Computed values

Task: estimate the PET-MAD-S 1.6 (machine-learned potential) result for RuW2NbN4 [#156].
Answer: volume 10.2 Å³ per atom

Task: estimate the r²SCAN result for Mg3BeSeTeS2 [#8] (+1.6% uniaxial strain along [010]).
Answer: volume 23.8 Å³ per atom

Task: estimate the PET-OMat-S (machine-learned potential) result for ordered PtTeSe0.5S0.5 [#6].
Answer: volume 22.9 Å³ per atom

Task: estimate the LDA result for ZnCuScMg [#216].
Answer: volume 15.7 Å³ per atom

Q: What does PET-MAD-S 1.6 (machine-learned potential) give for Cu3TaS2Te2 [Cmm2] (-1.5% uniaxial strain along [010])?
A: The volume is 23.4 Å³ per atom.

Task: estimate the r²SCAN result for Cd2PbS3 [#44] (+1.5% uniaxial strain along [001]).
Answer: volume 28.4 Å³ per atom

Task: estimate the AM05 result for Al2GaBN4 [#82] (-2% biaxial strain in the (001) plane).
Answer: volume 9.2 Å³ per atom

Task: estimate the B3LYP+SOC result for ordered PbS0.5Se0.5 [#122].
Answer: volume 39.8 Å³ per atom